DFT results

- a-InGaZnO4 (cooling rate 270 K/ps), Ga atom (neighbours O at 1.85, 1.91, 1.96 and 2.06 Å; H at 1.67 Å; nearest metal Zn at 3.05 Å; 1.67 Å from the defect) at interstitial H (charge -1; as H on metal; nearest metals Ga at 1.7 Å, In at 2.3 Å, Ga at 2.5 Å, Ga at 2.6 Å and Zn at 3.1 Å): LAK on r2SCAN geometries (remark: such values missed their lab check; a learned potential made the glass; usually not the lowest form at this charge; the sign means little, as η is near 1) ⁷¹Ga QCC (C_Q) 11.2 MHz, quadrupole asymmetry parameter η 0.94
- a-Ga2O3, Ga atom (bonded to 5 O; 3.98 Å from the defect) at interstitial H (charge -1; as a hydroxyl; nearest metals Ga at 2.4 Å, Ga at 2.4 Å, Ga at 2.8 Å, Ga at 3.2 Å and Ga at 3.4 Å): LAK on r2SCAN geometries (remark: such values missed their lab check; a learned potential made the glass; metals trap two of the electrons, and in HSE06 such forms are almost never as stable as charge +1; includes a lasting rearrangement of the glass) ⁷¹Ga QCC (C_Q) 22.3 MHz
- amorphous phase of In-Ga-Zn-O with 4:2:3 cation stoichiometry, Ga atom (bonded to 4 O; 3.65 Å from the defect) at an O vacancy (charge 0; the missing O was bonded to 3 In; nearest metals In at 1.5 Å, In at 2.1 Å, In at 2.5 Å, Zn at 2.8 Å and Zn at 3.3 Å): HSE06 on r2SCAN geometries (remark: such values missed their lab check; a learned potential made the glass) ⁷¹Ga QCC (C_Q) 17.0 MHz
- amorphous phase of In-Ga-Zn-O with 1:1:4 cation stoichiometry, Ga atom (neighbours O at 1.83, 1.86, 1.87 and 1.90 Å; nearest metal In at 3.08 Å; 2.41 Å from the defect) at interstitial H (charge +1; as a hydroxyl; nearest metals Ga at 2.4 Å, Zn at 2.6 Å, In at 2.6 Å, Ga at 3.1 Å and Ga at 3.5 Å): LAK on r2SCAN geometries (remark: such values missed their lab check; a learned potential made the glass; the sign means little, as η is near 1) ⁷¹Ga QCC (C_Q) -16.0 MHz, quadrupole asymmetry parameter η 0.95
- amorphous phase of In-Ga-Zn-O with 1:1:2 cation stoichiometry, Ga atom (bonded to 4 O at 1.82 to 1.86 Å), defect-free, quenched sample 2: r2SCAN with semicore states (remark: such values missed their lab check; a learned potential made the glass) ⁷¹Ga QCC (C_Q) 19.2 MHz
- amorphous In-Ga-Zn oxide (In:Ga:Zn = 2:1:1), Ga atom (bonded to 4 O at 1.80 to 1.93 Å) (the lower in coupling of 2 such), defect-free, quenched sample 5: LAK on r2SCAN geometries (remark: such values missed their lab check; a learned potential made the glass) ⁷¹Ga QCC (C_Q) -18.4 MHz
- amorphous In-Ga-O with In:Ga = 1:1, Ga atom (bonded to 5 O; 3.96 Å from the defect) at interstitial H (charge -1; as H on metal; nearest metals Ga at 1.7 Å, In at 2.0 Å, In at 2.7 Å, Ga at 3.0 Å and In at 3.6 Å): LAK on r2SCAN geometries (remark: such values missed their lab check; a learned potential made the glass; usually not the lowest form at this charge) ⁷¹Ga QCC (C_Q) 19.5 MHz
- amorphous In-Ga-O with In:Ga = 3:1, Ga atom (bonded to 4 O; 3.77 Å from the defect) at an O vacancy holding one H (charge +1; as H on metal; the missing O was bonded to 2 In and 1 Ga; nearest metals Ga at 1.8 Å, In at 2.6 Å, In at 2.6 Å, Ga at 2.9 Å and In at 3.6 Å): r²SCAN (remark: such values missed their lab check; a learned potential made the glass) ⁷¹Ga QCC (C_Q) 12.1 MHz, quadrupole asymmetry parameter η 0.74
- amorphous Ga-Zn oxide (Ga:Zn = 5:1), Ga atom (bonded to 4 O at 1.81 to 1.88 Å), defect-free, quenched sample 2: r²SCAN (remark: such values missed their lab check; a learned potential made the glass) ⁷¹Ga QCC (C_Q) -16.7 MHz, quadrupole asymmetry parameter η 0.29
- amorphous In-Ga-Zn oxide (In:Ga:Zn = 3:1:2), Ga atom (bonded to 5 O at 1.86 to 2.28 Å), defect-free, quenched sample 2: LAK on r2SCAN geometries (remark: such values missed their lab check; a learned potential made the glass) ⁷¹Ga QCC (C_Q) -17.2 MHz
- amorphous In-Ga-Zn oxide (In:Ga:Zn = 1:3:2), Ga atom (bonded to 4 O; 2.95 Å from the defect) at interstitial H (charge +1; as a hydroxyl; nearest metals Ga at 2.4 Å, Zn at 2.5 Å, Zn at 2.8 Å, Zn at 2.9 Å and Zn at 2.9 Å): r²SCAN (remark: such values missed their lab check; a learned potential made the glass) ⁷¹Ga QCC (C_Q) 25.8 MHz, quadrupole asymmetry parameter η 0.36
- amorphous phase of In-Ga-Zn-O with 2:2:1 cation stoichiometry, Ga atom (bonded to 5 O; 3.66 Å from the defect) at interstitial H (charge +1; as a hydroxyl; nearest metals Ga at 2.4 Å, In at 2.5 Å, Ga at 2.5 Å, Zn at 2.6 Å and Ga at 2.9 Å): HSE06 on r2SCAN geometries (remark: such values missed their lab check; a learned potential made the glass) ⁷¹Ga QCC (C_Q) -8.7 MHz
- amorphous Ga-Zn-O with Ga:Zn = 2:1, Ga atom (bonded to 4 O; 3.70 Å from the defect) at an O vacancy (charge +2; the missing O was bonded to 1 Ga and 2 Zn; nearest metals Ga at 1.9 Å, Zn at 2.9 Å, Ga at 2.9 Å, Zn at 3.0 Å and Zn at 3.1 Å): HSE06 on r2SCAN geometries (remark: such values missed their lab check; a learned potential made the glass) ⁷¹Ga QCC (C_Q) 20.4 MHz
- amorphous phase of In-Ga-Zn-O with 2:3:1 cation stoichiometry, Ga atom (bonded to 4 O at 1.84 to 1.95 Å), defect-free, quenched sample 2: r²SCAN (remark: such values missed their lab check; a learned potential made the glass; the sign means little, as η is near 1) ⁷¹Ga QCC (C_Q) 21.2 MHz, quadrupole asymmetry parameter η 0.94
- amorphous In-Ga-Zn oxide (In:Ga:Zn = 1:4:1), Ga atom (bonded to 5 O; 3.53 Å from the defect) at interstitial H (charge +1; as a hydroxyl; nearest metals In at 2.4 Å, Ga at 2.5 Å, Ga at 2.6 Å, Ga at 2.8 Å and Ga at 3.0 Å): HSE06 on r2SCAN geometries (remark: such values missed their lab check; a learned potential made the glass) ⁷¹Ga QCC (C_Q) -16.0 MHz
- amorphous In-Ga-O with In:Ga = 1:5, Ga atom (bonded to 4 O; 3.26 Å from the defect) at an O vacancy holding one H (charge -1; as H on metal; the missing O was bonded to 1 In and 3 Ga; nearest metals Ga at 1.5 Å, Ga at 2.1 Å, Ga at 2.1 Å, In at 2.3 Å and In at 3.5 Å): HSE06 on r2SCAN geometries (remark: such values missed their lab check; a learned potential made the glass; metals trap two of the electrons, and in HSE06 such forms are almost never as stable as charge +1) ⁷¹Ga QCC (C_Q) 21.5 MHz
- amorphous In-Ga-Zn oxide (In:Ga:Zn = 1:2:1), Ga atom (bonded to 4 O; 3.06 Å from the defect) (the higher in coupling of 2 such) at interstitial H (charge +1; as a hydroxyl; nearest metals Ga at 2.4 Å, Ga at 2.4 Å, Zn at 2.4 Å, Ga at 2.7 Å and Zn at 2.8 Å): HSE06 on r2SCAN geometries (remark: such values missed their lab check; a learned potential made the glass) ⁷¹Ga QCC (C_Q) 23.6 MHz
- amorphous phase of In-Ga-Zn-O with 3:1:1 cation stoichiometry, Ga atom (neighbours O at 1.88, 1.92, 1.96 and 1.97 Å; H at 1.86 Å; nearest metal In at 3.01 Å; 1.86 Å from the defect) at an O vacancy holding one H (charge +1; as H on metal; the missing O was bonded to 3 In and 1 Ga; nearest metals Ga at 2.0 Å, In at 2.3 Å, In at 2.4 Å, In at 2.5 Å and In at 2.9 Å): LAK on r2SCAN geometries (remark: such values missed their lab check; a learned potential made the glass; the sign means little, as η is near 1) ⁷¹Ga QCC (C_Q) -13.7 MHz, quadrupole asymmetry parameter η 0.94